Calculated properties

WSi₂/3C-SiC(110) contact
functional: r2SCAN with HSE06 band edges
remark: this method failed its lab check
Schottky barrier height for electrons: 0.85 eV
Schottky barrier height for holes: 1.37 eV